First-principles data

Crystal & Symmetry & Functional & Average volume per atom [Å³/atom] \\
\hline
NdCu2O4 & C2/c & PBE & 12.0 \\